formula; symmetry; method; theoretical energy band gap [eV]
Na2CaBiF8; #47; r2SCAN; 0.0
Rb3SbS4; Pnma; HSE06; 3.3
Ba2ScAg3Sb4; #115; r2SCAN+rVV10; 0.0
La2MgPtO6; P21/c; GW (G0W0 from r2SCAN); 4.2
KZn(HPO4)(H2PO4)·H2O; #2; HSE06; 6.5
dibarium silicide; #225; HSE06; 0.4
ZnSc4N2S; #187; HSE06; 0.0
Pb3CrO6; Cmc21; HSE06; 2.2